At the r2SCAN meta-GGA level, the AlB2-type YB₂ (101̄0) surface in P6/mmm (top layer Y, then B) shows a work function of 2.80 eV.
According to r2SCAN with HSE06 band edges, a Li-for-Ca substitution in orthorhombic CaGeO₃ perovskite has a number of unpaired electrons in the +1 charge state of 0.00, a number of unpaired electrons in the 0 charge state of 1 and a number of unpaired electrons in the -1 charge state of 0.00.